otherwise adsorbate-free Si(001)(2×1), band of the Ge-H stretch of GeH bonded to Ge and two Si (2 modes per cell) at the reacting site before the step H* + H* → H2(g) (at the two atoms of one dimer (Ge-H and Ge-H)), lateral cell size 2.4 nm² / rev-vdW-DF2 / mean harmonic wavenumber weighted by IR intensity 1985 cm^-1
La₃Ir₂ in R3̄, #148, crystal structure from r2SCAN / r²SCAN with spin–orbit coupling (remark: the structure isn't fully relaxed) / ρλ along the a axis at constant λ 35.0 ×10⁻¹⁶ Ω m² / resistivity–mean free path product for transport along c, constant-λ approximation 41.5 ×10⁻¹⁶ Ω m² / ρλ product (constant mean free path, from the direction-averaged conductivity) 36.9 ×10⁻¹⁶ Ω m²
freestanding Hf₀.₅Zr₀.₅O₂ membrane with (001) faces and 6 cation layers, derived from the polar oIII polymorph (Pca2_1), polar c axis, alternating Hf and Zr planes, 2 NH₃ adsorbed on each surface per 26 Å² cell, surfaces labeled by the as-cut polarization / one-shot HSE06 on r²SCAN+rVV10 orbitals and geometries (remark: not checked against measurements) / relative energy of the parent bulk polymorph, referenced to bulk monoclinic P21/c 66.7 meV per cation
zinc-blende GeSi, copper on the germanium site, ordered cell, defect charge -1, defect density 1e20 cm⁻³, scattering by free carriers not included / HSE06 (partly with r²SCAN force constants) + T-matrix and Boltzmann transport (remark: the same calculation in r2SCAN missed its lab check on dopants that give free carriers; rough, as its electronic state depends on the k-points; the real, disordered material conducts heat much less well; the force constants are rough) / ⟨τph-def⁻¹⟩ at 0.5 THz (mass difference only) 0.00015 ns⁻¹ / ⟨τph-def⁻¹⟩ at 1 THz (mass difference only) 0.0025 ns⁻¹ / ⟨τph-def⁻¹⟩ at 1.5 THz (mass difference only) 0.015 ns⁻¹ / ⟨τph-def⁻¹⟩ at 2 THz (mass difference only) 0.061 ns⁻¹ / ⟨τph-def⁻¹⟩ at 3 THz (mass difference only) 0.90 ns⁻¹ / ⟨τph-def⁻¹⟩ at 4 THz (mass difference only) 1.8 ns⁻¹
Ti in P63/mmc, Mn on Ti's site at the prismatic ⟨a⟩ edge dislocation, Burgers vector 1/3⟨11-20⟩, line along [0001], glide plane (1-100), one defect per 9.2 Å of line / PBEsol (remark: the same calculation in r2SCAN missed its lab check in other metals) / binding energy to the dislocation (positive = attractive) 1.02 eV
oxygen-vacancy–nitrogen complex near the interface of an amorphous Al₂O₃ film on amorphous InGaZn₄O₇, 6.4 Å from interface 1 on the amorphous InGaZn₄O₇ side / HISS (remark: one site in one model; a lower structure may be missing; includes a wider rearrangement of the stack; not checked against measurements) / ΔE_pass relative to N₂ molecules, EF at mid-gap of a-InGaZn₄O₇ (negative = exothermic) 2.20 eV / energy change on passivation from NH₃, evolving 3/2 H₂, with the Fermi level at midgap of amorphous InGaZn₄O₇ (exothermic < 0) 3.43 eV
polar orthorhombic (Pca21) Hf0.5Zr0.5O2 with Mg on 3.12% of the cation sites and compensating vacancies on 1.56% of the O sites, (001) film at -1% biaxial strain, one quasi-random Zr16Hf15MgO63 cell, uniform polarization reversal with oxygen crossing the cation planes, through Pbcm / PBEsol (remark: the same calculation in r2SCAN+rVV10 missed its lab check; real films switch at far lower fields) / Ec,int from the path's maximum slope, forward direction 17.4 MV/cm / intrinsic switching field from the maximum slope of the energy path, backward 17.3 MV/cm
the aqueous reaction Si(OH)(CH3)2(OSiH3) + H2O → Si(OH)2(CH3)2 + SiH3(OH), undissociated molecules at 1 mol/L in pure water, no explicit solvent / LC-ωPBE-D3(BJ)/SMD//B3LYP-D4 (remark: checked against only a few measurements) / reaction free energy at 25 °C 8.9 kJ/mol
monoclinic β-Ga₂O₃ (C2/m) with 2.78% of the O atoms replaced by H (1.6×10²¹ cm⁻³), dopants: neutral and periodic, site neighbors: 3 Ga (1 tetrahedral), lattice: undoped r2SCAN, site symmetry: m, SOC: off / r2SCAN (remark: not checked against measurements; another form is close in energy, and other methods may prefer it) / EF relative to the CB edge (undoped host, rigid bands, equal number of added electrons) 1.358 eV / electronic density of states at EF from the undoped band structure, rigidly filled with the same number of conduction electrons 2.3e+21 per eV per cm³
amorphous multicomponent oxide with In, Ga and Zn cations in a mole ratio of 1:1:2, O atom (bonded to 3 In and 1 Zn at 2.00 to 2.31 Å), melt-quench model no. 4, without defects / HSE06 on r²SCAN geometries (remark: such values missed their lab check; a learned potential made the glass) / NQCC C_Q for ¹⁷O -3.49 MHz
aqueous-phase Si–O bond scission in the SiO₂ cluster model Si(OSiH₃)(OH)₂-OSiH₃ by HF in the presence of HCl, 3 more waters included explicitly, 1 mol dm⁻³ etchant with its components already associated, proceeds associatively / LC-ωPBE-D3(BJ)/SMD//B3LYP-D4 (remark: this method missed its lab check) / effective activation Gibbs energy at 25 °C (maximum rise above the lowest preceding minimum, reactants included) 64.2 kJ/mol / log10 of the reaction rate per bond in 1/s from the Eyring equation at 25 °C with the preassociated etchant complex at 1 M 1.5
a shorted capacitor of wurtzite AlN (0001) between O-ended RuO2(101) electrodes, 8 cation planes thick, rutile RuO2 strained to fit the film, single domain, at the interface that the polarization points away from / r²SCAN+rVV10 (remark: not checked against measurements; an electrode reconstructed; an interface reacted) / Al(film)–O(electrode) contacts per unit interface area 16.0 per nm² / min. contact length (film Al to electrode O) 1.81 Å / ⟨d⟩ of Al(film)–O(electrode) contacts 1.85 Å / N(film)–Ru(electrode) contacts per unit interface area 14.0 per nm² / min. contact length (film N to electrode Ru) 1.91 Å / ⟨d⟩ of N(film)–Ru(electrode) contacts 2.12 Å
single Mo adatom on 3% biaxially tensile-strained Cu(111) / r²SCAN+rVV10 (remark: this method missed its lab check on metal adatoms) / Eb of the adatom relative to the free atom (negative = bound) -2.488 eV
elementary step CH₂N* → CH₂* + N* on the Si-terminated (011) surface of IrSi (axes b < a < c) / rev-vdW-DF2 (remark: this method missed its lab check) / barrier height from the adsorbed reactant to the transition state 1.86 eV
gas-phase dissociative ionization e⁻ + HfCp(OMe)2 → HfCp(OMe) + OCH3⁺ (rearranged) + 2 e⁻ / r²SCAN-D4//ωB97X-D3(BJ) (remark: not checked against measurements) / thermodynamic threshold energy at 0 K 12.47 eV
InGaZnO₄ with an amorphous structure, O atom (bonded to 1 In, 2 Ga and 1 Zn; 3.18 Å from the defect) at an O vacancy (charge 0; the missing O was bonded to 1 In and 3 Zn; nearest metals Zn at 1.7 Å, Zn at 1.9 Å, In at 2.0 Å, Zn at 2.5 Å and Ga at 3.5 Å) / HSE06 on r²SCAN geometries (remark: such values missed their lab check; a learned potential made the glass; it may ionize in a larger cell) / NQCC C_Q for ¹⁷O 1.66 MHz
Cl⁻ formation from gaseous ZnFCl by electron-induced ion-pair dissociation, leaving ZnF⁺ / r²SCAN-D4//ωB97X-D3(BJ) (remark: not checked against measurements) / thermodynamic threshold energy at 0 K 10.44 eV
the fcc Cu(111) / Os2Al3-type Os2Al3(110) junction, listed from the bottom up, matched at 12:2 surface cells, strained by up to 2.3%, each crystal's close-packed rows turned from the last one's by 12° / LAK + Landauer transport (remark: the same calculation in r2SCAN missed its lab check on sharp joins of pure metals; an idealized interface) / specific resistance (resistance × area) 2.74 fΩ m² / mean probability of electron backscattering into the lower Cu for incidence from that side 78.2 % / R̄ for electrons incident from the upper Os₂Al₃ 55.5 % / G/A (Landauer) 0.2435 ×10¹⁵ S/m²
Ce-substituted brookite TiO₂ (3 Ce replacing Ti per 8 formula units), one quasirandom arrangement, vanishing stress tensor, sp. gr. P1 / r²SCAN+rVV10 (remark: not checked against measurements; the brookite cell is partly reconstructed; the brookite cell's phonons weren't tested) / smallest of the lattice parameters a, b and c 5.331 Å / intermediate lattice parameter 5.488 Å / lattice constant along the longest crystallographic axis 9.728 Å / volume per formula unit 35.52 Å3 / maximum atomic displacement from ideal positions 1.36 Å
the aqueous oxidation of the Si-H bond of Si(GeH3)2(SiH3)-H (a cluster model of SiGe) by HO2⁻, 3 further explicit waters, etchant at 1 mol/L, multistep oxidation / PBE0-D3(BJ)/SMD//B3LYP-D4 (remark: this method missed its lab check) / free energy of the pre-reaction complex with respect to the isolated reactants at 25 °C 33.1 kJ/mol / ΔG of TS1 for Si-O bond formation at 25 °C with respect to the separate reactants 41.1 kJ/mol / free energy of the adduct intermediate relative to the isolated reactants at 25 °C 20.2 kJ/mol / Gibbs free energy change from the free reactants to the second transition state (H–O bond forms as the Si–H and O–O bonds break) at 25 °C 80.4 kJ/mol / product-complex free energy at 25 °C, referenced to the free reactants -404.5 kJ/mol
YCo₂B₂ in I4/mmm, #139 / PBEsol (remark: not checked against measurements) / ρλ along the a axis at constant λ 18.1 ×10⁻¹⁶ Ω m² / resistivity–mean free path product for transport along c, constant-λ approximation 9.20 ×10⁻¹⁶ Ω m² / product of bulk resistivity and electron mean free path, averaged over current directions, with constant mean free path 13.7 ×10⁻¹⁶ Ω m²
elementary step Al(C₂H₅)F₂* → Al(C₂H₅)F* + F* at the Al/Ni-terminated (110) surface of NiAl / rev-vdW-DF2 / aluminum-fluorine distance in the activated complex (bond being broken) 2.45 Å / magnitude of the imaginary vibrational wavenumber at the saddle point, slab kept rigid 81 cm^-1 / transition-state net Bader charge of the adsorbate -0.55 e / zero-point energy contribution to the forward activation barrier -0.03 eV
interstitial Ru atom in amorphous hydrogenated silicon carbonitride, a-SiCN:H, containing 21 at.% H, charge state q = +4, electron chemical potential at midgap, average over the cells' most stable sites / r²SCAN+rVV10 on r²SCAN geometries (remark: not checked against measurements; the glass is a bond-switching model; the guest binds to a flaw of the glass in some cells; the glass settled further in some cells; charge or spin leaves the guest in some cells) / solution energy with bulk ruthenium as the reference state 7.98 eV / solution energy referenced to the isolated Ru atom 1.31 eV
Si-O bond-breaking step in wet etching of a silylated oxide or low-k film by aqueous OH⁻ (cluster model Si(CH₃)₃-OSi(OH)₃), associative pathway, 3 additional explicit waters, etchant concentration 1 mol/L / r²SCAN-D4/SMD//B3LYP-D4 (remark: this method missed its lab check) / effective activation Gibbs energy at 25 °C (maximum rise above the lowest preceding minimum, reactants included) 87.8 kJ/mol / lg(k/s⁻¹) per bond from Eyring theory at 25 °C and c(etchant) = 1 mol/L -2.6
the reaction CH3OH* → CH3O* + H* on Si-terminated Mo3Si(110) / optB88-vdW//rev-vdW-DF2 (remark: not checked against measurements) / ΔE of reaction with adsorbates at infinite separation -0.30 eV
the gas-phase reaction Zr(MeCp)(OH)3 → Zr(MeCp)(OH)2 + OH / a collision-limit estimate on r²SCAN-D4//PBE0-D3(BJ) (remark: not checked against measurements) / log10 k∞ (s⁻¹), upper bound, 200 °C -35.3 / log10 k∞ (s⁻¹), upper bound, 300 °C -26.0 / log10 k∞ (s⁻¹), upper bound, 400 °C -19.6
β-Si₃N₄(0001) with 6.0 NH₂/nm² and 6.0 NH/nm², band of the rock of CH3 bonded to N (the 4th highest in wavenumber of 4 such; one mode per cell) at the reacting site after the step N-H* + SiMe3(NMe2) → N-SiMe2(NMe2)* + CH4, lateral cell size 1.5 nm² / r²SCAN+rVV10 (remark: such values missed their lab check in r2SCAN+rVV10; the product may have lower forms) / harmonic frequency 1078 cm^-1 / harmonic frequency with H replaced by D 834 cm^-1
amorphous multicomponent oxide with In, Ga and Zn cations in a mole ratio of 2:1:2, In atom (bonded to 6 O; 3.94 Å from the defect) at an O vacancy (charge 0; the missing O was bonded to 2 Ga and 1 Zn; nearest metals Ga at 1.4 Å, Ga at 1.7 Å, Zn at 2.0 Å, Zn at 3.0 Å and In at 3.2 Å) / r2SCAN (remark: such values missed their lab check, which had only other elements; a learned potential made the glass) / C_Q (e²qQ/h) of ¹¹⁵In -162 MHz / electric field gradient asymmetry parameter 0.66
amorphous multicomponent oxide with In, Ga and Zn cations in a mole ratio of 4:1:1, In atom (bonded to 6 O at 2.07 to 2.49 Å), melt-quench model no. 4, without defects / r²SCAN with semicore states (remark: such values missed their lab check, which had only other elements; a learned potential made the glass) / C_Q (e²qQ/h) of ¹¹⁵In 228 MHz
gaseous YCl2I, name: dichloroiodoyttrium / r²SCAN-D4//ωB97X-D3(BJ) (remark: not checked against measurements; probably a little low, as the bonds to iodine come out too short) / E(neutral) − E(anion) with both at the neutral equilibrium geometry 1.58 eV / vertical photodetachment energy of the anion 1.78 eV
protonation of adsorbed acac by CH₃OH* to form Hacac* and CH₃O* on Ni(111), Hacac: acetylacetone (enol), acac: acetylacetonate / RPBE//rev-vdW-DF2 / E_act vs. separately adsorbed reactants 0.44 eV
the reaction CH3NC(CH3)NC* → CH2NC(CH3)NC* + H* on Ru(10-15) / r²SCAN+rVV10//rev-vdW-DF2 (remark: the same calculation in rev-vdW-DF2 missed its lab check) / barrier height from the adsorbed reactant to the transition state 0.36 eV